First-principles data

DFT (r2SCAN) gives AuCs<sub>4</sub>Sb (space group C2/c) a formation energy relative to the convex hull of 33 meV atom⁻¹, a cohesive energy of the solid of 1.91 eV atom⁻¹, a crystallographic density D<sub>x</sub> of 4.69 g cm⁻³ and a formation energy with SOC of -0.441 eV atom⁻¹. DFT (r2SCAN) predicts that Y3Ir8Zn (space group R3m) has a distance between nearest iridium atoms of 2.61 Å, a minimum Ir–Zn interatomic distance of 2.83 Å and a minimum Y–Ir interatomic distance of 3.00 Å. DFT (r2SCAN) gives Ga<sub>2</sub>ZnAgMg (space group Cmcm) a Re ε<sub>r</sub> at 633 nm wavelength of -25 and an absorptive part ε<sub>2</sub> of the complex permittivity for 633 nm light of 23. DFT (r2SCAN) gives Mo<sub>2</sub>TiC<sub>2</sub> (space group C2/c) an Im ε<sub>inter</sub> at ħω = 0.5 eV of 58, an Im ε<sub>inter</sub> at ħω = 0.75 eV of 50, an Im ε<sub>inter</sub> at ħω = 1 eV of 39, an Im ε<sub>inter</sub> at ħω = 1.25 eV of 37, an Im ε<sub>inter</sub> at ħω = 1.5 eV of 31 and an Im ε<sub>inter</sub> at ħω = 2 eV of 23. DFT (r2SCAN) gives BaMgIrSi (space group P4/nmm) a N(E<sub>F</sub>) with SOC of 0.35 per eV per atom. DFT (r2SCAN) gives Zn<sub>4</sub>Mg<sub>9</sub>Ca<sub>11</sub> (space group Cmmm) an electric field gradient (EFG) V<sub>zz</sub> at zinc nuclei of 3.02 ×10²¹ V/m², an asymmetry parameter η of the Zn EFG tensor of 0.10, a magnitude of e²qQ/h at the Zn site of 8.92 MHz and a highest NQR transition frequency for Zn of 2.67 MHz. DFT (r2SCAN) predicts that Ga<sub>3</sub>MgY (space group I-4m2) has an Y 4d electron count per atom (filled states) of 2.1, a mean energy of the filled yttrium 4d states measured from the Fermi level of -2.32 eV, a Ga 4s electron count per atom (filled states) of 1.1, a mean energy of the filled gallium 4s states measured from the Fermi level of -7.20 eV, a Ga 4p electron count per atom (filled states) of 2.5 and a mean energy of the filled gallium 4p states measured from the Fermi level of -3.41 eV. DFT (r2SCAN) gives Sr4HfTi3O12 (space group Cmmm) an electron DOS effective mass of 1.7 m_0, a 300 K effective density of conduction-band states N<sub>C</sub> of 5.5e+19 cm^-3, an energy distance from the lowest conduction band to the next of 0.16 eV, a hole effective mass of 2.2 m_0, a m<sub>dh</sub>* of 5.4 m_0 and an effective density of states for holes at room temperature of 3.1e+20 cm^-3. r²SCAN+rVV10 predicts that Sc<sub>4</sub>CaTe<sub>6</sub> (space group Cmcm) has a volume of 27.8 Å3/atom. r²SCAN+rVV10 predicts that CsLiSe (space group P4/nmm) has a formation enthalpy of -1.41 eV atom⁻¹. r²SCAN+rVV10 predicts that Bi<sub>2</sub>Sn<sub>3</sub>Ba<sub>2</sub> (space group C2/m) has an avg. Bader charge (Ba) of 1.24 e, an avg. Bader charge (Sn) of -0.35 e and an avg. Bader charge (Bi) of -0.71 e. DFT (r2SCAN) gives Eu3WO6Cl3 (space group P63/m) a calculated lowest direct bandgap of 0.53 eV and a bandgap calculated with spin–orbit coupling (SOC) of 0.50 eV.